RbAgF₄ (I4/mcm, No. 140), (110) surface plane / r²SCAN+rVV10 (remark: perhaps lowered by a distortion) / surface energy: 0.33 J/m^2
HfTi2N3 (P63/mmc), (10-10) surface / r2SCAN / surface energy: 1.92 J/m^2
Zr2SiAsSe2 (P21/m), (001) surface / r2SCAN / surface energy: 0.17 J/m^2
Cs₁₅AgPd₈I₁₆Cl₃₂ (Imm2, No. 44), (100) surface plane / r2SCAN / surface energy: 0.14 J/m^2
Sc₆Ta₅Re₃N₁₆ (Amm2, No. 38), (210) surface plane / PBEsol / surface energy: 2.53 J/m^2
Ir₃PtZnGa₃ (P4mm, No. 99), (110) surface plane / r2SCAN / surface energy: 1.27 J/m^2
V₂WC₃ (Immm, No. 71), (150) surface plane / r2SCAN / surface energy: 1.53 J/m^2
Heusler Co2MnSb (Fm-3m), (331) surface / r2SCAN / surface energy: 1.83 J/m^2
Co₆GeSi (P4/mmm, No. 123), (112) surface plane / r2SCAN / surface energy: 1.87 J/m^2
Ba₆Sr₄V₆O₂₅ (P3, No. 143), (011̄1) surface plane / r2SCAN / surface energy: 0.62 J/m^2
HgSn₁₅S₁₆ (Cmc2₁, No. 36), (110) surface plane / r²SCAN+rVV10 / surface energy: 0.46 J/m^2
Ti₄N₃ (I4/mmm, No. 139), (001) surface plane / r2SCAN / surface energy: 1.84 J/m^2
HfTi₄N₆ (Cmcm, No. 63), (130) surface plane / r2SCAN / surface energy: 1.66 J/m^2
TaIr₇ (P4/mmm, No. 123), (101) surface plane / r2SCAN / surface energy: 3.40 J/m^2
PdAl₃ (P6₃/mmc, No. 194), (101̄1) surface plane / PBEsol (remark: perhaps lowered by a distortion) / surface energy: 0.61 J/m^2
Ba₅SrO₆ (C2/m, No. 12), (101̄) surface plane / r2SCAN / surface energy: 0.41 J/m^2